Simulation summary

Task: estimate the PBEsol on r2SCAN+rVV10 geometries result for a free-standing (110) slab of tetragonal (P42/nmc) HfO₂ with 6 cation layers (2×1 slab supercell, both faces clean, symmetry constraints on, (hkl) in the 3.6 × 3.6 × 5.2 Å setting) (remark: not checked against measurements).
Answer: ΔE_bulk of the parent phase relative to the m-phase (P21/c) 134.8 meV per cation